L10 VRh, (101) facet, VRh-terminated, with VRh beneath
functional: r2SCAN
Δz of surface Rh (positive away from the slab center): -0.05 Å
Δz of surface V (positive away from the slab center): -0.13 Å

Sb2TeSe5 (Cmcm), (100) surface, ending in Sb2TeSe5 over Sb2TeSe5
functional: r²SCAN+rVV10
Δz of surface Sb (positive away from the slab center): -0.16 Å
Δz of surface Te (positive away from the slab center): -0.28 Å

monoclinic Ba(N3)Cl (P21/m), (001) facet, N-terminated, with 2 N beneath
functional: r2SCAN
Δz of surface N (positive away from the slab center): -0.08 Å

K2Mg2Si2O7 (P-31m), (10-10) surface, ending in KMg over 2 O
functional: r2SCAN
Δz of surface K (positive away from the slab center): 0.41 Å
Δz of surface Mg (positive away from the slab center): -0.35 Å

cubic K3Sb, (100) facet, terminated by a half-occupied layer of K, with KSb beneath
functional: r²SCAN+rVV10
Δz of surface K (positive away from the slab center): -0.13 Å

rhombohedral V3Cr3Ga2 (R32), (10-11) facet, terminated by a half-occupied layer of Cr, with VCrGa beneath
functional: r2SCAN
Δz of surface Cr (positive away from the slab center): -0.01 Å

cubic TiMnFeGe (F-43m), (110) facet, TiMnFeGe-terminated, with TiMnFeGe beneath
functional: r2SCAN
Δz of surface Mn (positive away from the slab center): 0.14 Å
Δz of surface Fe (positive away from the slab center): -0.15 Å
Δz of surface Ti (positive away from the slab center): -0.03 Å
Δz of surface Ge (positive away from the slab center): -0.04 Å

TmN (Fm-3m), (210) surface, ending in TmN over TmN
functional: r2SCAN
Δz of surface Tm (positive away from the slab center): -0.11 Å
Δz of surface N (positive away from the slab center): -0.15 Å

rhombohedral TlAgO2 (R-3m), (0001) facet, terminated by a half-occupied layer of Ag, with O beneath
functional: r2SCAN
Δz of surface Ag (positive away from the slab center): -0.68 Å

cubic ZrNi4Sn (F-43m), (100) facet, terminated by a half-occupied layer of Zr, with 2 Ni beneath
functional: r2SCAN
Δz of surface Zr (positive away from the slab center): -0.47 Å

hexagonal K3As (P63/mmc), (10-10) facet, terminated by a half-occupied layer of K, with K2As beneath
functional: r²SCAN+rVV10
Δz of surface K (positive away from the slab center): 0.00 Å

monoclinic CsCN5 (P21/c), (011) facet, N-terminated, with CsN beneath
functional: r2SCAN
Δz of surface N (positive away from the slab center): 0.03 Å

tetragonal Ba8As5Se (I-4), (100) facet, terminated by a half-occupied layer of As, with 2 Ba beneath
functional: r²SCAN+rVV10
Δz of surface As (positive away from the slab center): -1.70 Å

trirutile CoTa2O6, (001) facet, terminated by a half-occupied layer of CoO2, with TaO2 beneath
functional: r²SCAN+U
Δz of surface Co (positive away from the slab center): 0.07 Å
Δz of surface O (positive away from the slab center): 0.08 Å

α-CaSiN2, (001) facet, N-terminated, with CaSi, N, N, CaSi, N, N and CaSi beneath
functional: r2SCAN
Δz of surface N (positive away from the slab center): -0.06 Å

rhombohedral SrNi2(AsO4)2 (R-3), (01-12) facet, O-terminated, with Ni beneath
functional: r²SCAN+U
Δz of surface O (positive away from the slab center): 0.00 Å

hexagonal HoHg3 (P63/mmc), (0001) facet, HoHg3-terminated, with HoHg3 beneath
functional: r2SCAN
Δz of surface Ho (positive away from the slab center): -0.19 Å
Δz of surface Hg (positive away from the slab center): 0.15 Å

chalcopyrite GaAlAs2, (110) facet, GaAlAs2-terminated, with GaAlAs2 beneath
functional: r2SCAN
Δz of surface As (positive away from the slab center): 0.22 Å
Δz of surface Ga (positive away from the slab center): -0.45 Å
Δz of surface Al (positive away from the slab center): -0.46 Å

orthorhombic ScFe6Ga6 (Immm), (011) facet, terminated by a half-occupied layer of Fe, with Ga beneath
functional: r2SCAN
Δz of surface Fe (positive away from the slab center): -0.14 Å

CuMg2(PO4)2 (P-1), (010) surface, ending in half a plane of Cu over O
functional: r2SCAN
Δz of surface Cu (positive away from the slab center): -0.87 Å

rhombohedral Fe3AlC (R-3m), (01-12) facet, terminated by a half-occupied layer of Fe, with FeAlC beneath
functional: r2SCAN
Δz of surface Fe (positive away from the slab center): -0.16 Å

monoclinic wolframite-type CuWO4, (100) facet, terminated by a half-occupied layer of Cu, with O beneath
functional: r2SCAN
Δz of surface Cu (positive away from the slab center): -0.78 Å

orthorhombic CeRhAs (Pnma), (101) facet, As-terminated, with Rh beneath
functional: r2SCAN
Δz of surface As (positive away from the slab center): -0.16 Å

triclinic PtAuF6 (P-1), (100) facet, terminated by a half-occupied layer of AuF2, with F beneath
functional: r2SCAN
Δz of surface F (positive away from the slab center): -0.07 Å
Δz of surface Au (positive away from the slab center): -1.19 Å

tetragonal Cu2CdSiSe4 (I-42m), (102) facet, Se-terminated, with Cu2CdSiSe2 beneath
functional: r2SCAN
Δz of surface Se (positive away from the slab center): -0.05 Å

orthorhombic HfTi3N4 (Cmmm), (110) facet, terminated by a half-occupied layer of HfTi, with 2 N beneath
functional: r2SCAN
Δz of surface Ti (positive away from the slab center): -0.38 Å
Δz of surface Hf (positive away from the slab center): -0.16 Å

K2SnCl4·H2O (Pnma), (001) surface, ending in 2 Cl over 2 K
functional: r2SCAN
Δz of surface Cl (positive away from the slab center): -0.01 Å

Gd2AlGe2 (C2/c), (20-1) surface, ending in Gd over Ge
functional: r2SCAN
Δz of surface Gd (positive away from the slab center): -0.18 Å

FeB-type TiB, (101) facet, Ti-terminated, with Ti and B beneath
functional: r2SCAN
Δz of surface Ti (positive away from the slab center): -0.20 Å

Ca2Bi2O2S3 (C2/m), (20-1) surface, ending in S over Bi
functional: r2SCAN
Δz of surface S (positive away from the slab center): -0.67 Å

cubic ZrNi4In (F-43m), (100) facet, terminated by a half-occupied layer of Zr, with 2 Ni beneath
functional: r2SCAN
Δz of surface Zr (positive away from the slab center): -0.46 Å

CH5B9Br5Cs (P4/nmm), (100) surface, ending in H over 2 Br and B
functional: r²SCAN+rVV10
Δz of surface H (positive away from the slab center): 0.11 Å